r2SCAN + SOC gives holes in CsHoS2 (R-3m) a maximum PF/τ at 300 K of 7.5 ×10¹⁰ W/(m K² s), a maximum PF/τ at 600 K of 28 ×10¹⁰ W/(m K² s) and a maximum PF/τ at 900 K of 50 ×10¹⁰ W/(m K² s). HSE06 + SOC predicts that CaAg2SiTe4 (I-42m) has a thermoelectric power of the undoped crystal at 900 K of 147 μV/K. r2SCAN+rVV10 and HSE06 gives CuSb6O8(SO4)2 (P-1) an electronic dielectric constant of 3.89, a n of 1.97, a double refraction of 0.091, a reflectance in the transparent region below the gap of 0.107, an α_e of 42.5 Å³ per formula unit and a highest polar longitudinal optical phonon frequency of 1209 cm⁻¹. DFT (r2SCAN) predicts that Y-211 (BaY2CuO5) has a c_v at 298 K of 0.409 J/g·K.